Simulation summary

freestanding (011)-oriented Hf0.5Zr0.5O2 thin film 8 cation layers thick, cut from the ferroelectric orthorhombic Pca2_1 phase, P ∥ c, alt. Hf/Zr planes, O swapped for 2 F on both sides, 2× per side per 37 Å² by r2SCAN+rVV10 (remark: not checked against measurements; includes the effect of the field from its faces' net charge) -> half the slab's total excess 2D stress along the 5.25 Å lattice vector (tensile positive) -1.43 N/m, surface excess stress per side of the slab, at right angles to the 5.25 Å cell axis (negative if compressive) -1.85 N/m, abs. excess shear stress (per face, along the 5.25 Å cell axis) 0.25 N/m